Computed values

rev-vdW-DF2//r2SCAN+rVV10 run on amorphous MoO3 with an OH density of 4.1 nm⁻², as a model of native Mo oxide, tricarbonyl(trimethylenemethane)ruthenium adsorbed on a full inhibitor layer of pyridine (bound by pyridine → C5H4N* + H*; 2.0 per nm²), 1.46 nm² cell (remark: not checked against measurements; a structure isn't fully relaxed; one patch of a glass that a learned potential made) finished: molecular adsorption energy (negative if bound) = -0.74 eV
ωB97M-V//r2SCAN+rVV10 run on amorphous Si3N4 with 4.3 F and 4.3 NH per nm², tricarbonyl(2,3-dimethylbutadiene)ruthenium adsorbed, 1.16 nm² cell (remark: not checked against measurements; one patch of a glass that a learned potential made; the slab has a lower form) finished: molecular adsorption energy (negative if bound) = -0.88 eV
optB88-vdW//r2SCAN+rVV10 run on bare Co(0001) slab, MoCl5 adsorbed on a full inhibitor layer of ethanol (bound by EtOH → C2H5O* + ½ H2; 5.4 per nm²), 1.47 nm² cell (remark: not checked against measurements; it binds more strongly between the inhibitors; the adsorbed precursor is ionized, so this holds only at about one per cell) finished: molecular adsorption energy (negative if bound) = -1.74 eV
rev-vdW-DF2//r2SCAN+rVV10 run on bare Mo(110) slab, bis(cyclopentadienyl)cobalt adsorbed, 1.12 nm² cell (remark: this method missed its lab check on desorption; crowded by its periodic images; the adsorbed molecule has a nearly broken bond) finished: molecular adsorption energy (negative if bound) = -4.32 eV
rev-vdW-DF2//r2SCAN+rVV10 run on bare Ru(0001) slab, TiBr4 adsorbed on a full inhibitor layer of (dimethylamino)trimethylsilane (bound by SiMe3(NMe2) → SiC5H14N* + ½ H2; 1.9 per nm²), 1.57 nm² cell (remark: not checked against measurements; it binds more strongly between the inhibitors; the adsorbed precursor is ionized, so this holds only at about one per cell) finished: molecular adsorption energy (negative if bound) = -0.64 eV
optB88-vdW//r2SCAN+rVV10 run on amorphous HfO2 with 6.7 OH per nm², H2O adsorbed on a full inhibitor layer of octylphosphonic acid (bound by OctPO3H2 + OH* → PC8H17O3* + H* + H2O; 5.0 per nm²), 1.19 nm² cell (remark: r2SCAN+rVV10 missed its lab check on layers' densities and losses; one patch of a glass that a learned potential made) finished: molecular adsorption energy (negative if bound) = -0.27 eV
r2SCAN+rVV10 run on distorted bare cubic TaN(100) surface, HfCl4 adsorbed on a full inhibitor layer of (dimethylamino)trimethylsilane (bound by SiMe3(NMe2) → SiC5H14N* + ½ H2; 1.9 per nm²), less one molecule per cell,, 1.54 nm² cell (remark: not checked against measurements; its electronic state is in doubt; the ideal slab's distortion is peculiar to this cell) finished: molecular adsorption energy (negative if bound) = -3.27 eV
r2SCAN+rVV10 run on 4H-SiC(0001) with 1 ML of H (one atop each surface Si), methoxo(methyl)bis(methylcyclopentadienyl)hafnium adsorbed, 0.98 nm² cell (remark: not checked against measurements; on the hexagonally stacked one of this polytype's two terraces) finished: molecular adsorption energy (negative if bound) = -0.60 eV
rev-vdW-DF2//r2SCAN+rVV10 run on (0001) surface of wurtzite CoO bearing 5.7 bridging OH groups per square nanometre, representing cobalt native oxide, bis(ethylbenzene)molybdenum adsorbed, 1.40 nm² cell (remark: not checked against measurements; this method nearly closes the oxide's gap) finished: molecular adsorption energy (negative if bound) = -0.90 eV
ωB97M-V//r2SCAN+rVV10 run on amorphous SiO2 surface with an OH density of 4.1 nm⁻², HfCl4 adsorbed on a full inhibitor layer of (dimethylamino)dimethyl(octyl)silane (bound by SiMe2(nOct)(NMe2) + H* → SiC10H23* + C2H7N; 2.8 per nm²), 1.45 nm² cell (remark: not checked against measurements; one patch of a glass that a learned potential made; the slab has a lower form) finished: molecular adsorption energy (negative if bound) = -0.74 eV
rev-vdW-DF2//r2SCAN+rVV10 run on clean (100) surface of TiN, bis(ethylcyclopentadienyl)ruthenium adsorbed on a full inhibitor layer of acetone (bound by acetone → C3H5O* + ½ H2; 3.4 per nm²), less one molecule per cell,, 1.78 nm² cell (remark: not checked against measurements) finished: molecular adsorption energy (negative if bound) = -0.99 eV
rev-vdW-DF2//r2SCAN+rVV10 run on bare W(110) slab, HfCl4 adsorbed on a full inhibitor layer of pyridine (bound by pyridine → C5H4N* + ½ H2; 4.7 per nm²), 1.48 nm² cell (remark: not checked against measurements; the inhibitors move aside, over an unknown barrier) finished: molecular adsorption energy (negative if bound) = -0.75 eV
r2SCAN+rVV10 run on clean WC(0001) (W-terminated), tricarbonyl(2,3-dimethylbutadiene)ruthenium adsorbed, 0.88 nm² cell (remark: not checked against measurements) finished: molecular adsorption energy (negative if bound) = -5.62 eV
rev-vdW-DF2//r2SCAN+rVV10 run on bare Pt(111) slab, MoO2Cl2 adsorbed on a full inhibitor layer of butanal (bound by butanal → C4H7O* + ½ H2; 5.4 per nm²), less one molecule per cell,, 1.67 nm² cell (remark: not checked against measurements; it binds more strongly between the inhibitors; the reference layer relaxed to a lower form) finished: molecular adsorption energy (negative if bound) = -0.31 eV
r2SCAN+rVV10 run on bare C54-TiSi2(001), tris(acetylacetonato)ruthenium adsorbed, 1.57 nm² cell (remark: not checked against measurements; crowded by its periodic images; the adsorbed molecule has a nearly broken bond; the slab has a lower form) finished: molecular adsorption energy (negative if bound) = -6.63 eV
optB88-vdW//r2SCAN+rVV10 run on a-Al2O3 with 7.2 F/nm², tetrakis(dimethylamido)hafnium adsorbed on a full inhibitor layer of (dimethylamino)trimethylsilane (bound by SiMe3(NMe2) → SiMe3(NMe2)*; 0.9 per nm²), 1.11 nm² cell (remark: not checked against measurements; crowded by its periodic images; includes a rearrangement of the surface; one patch of a glass that a learned potential made; the slab has a lower form) finished: molecular adsorption energy (negative if bound) = -1.34 eV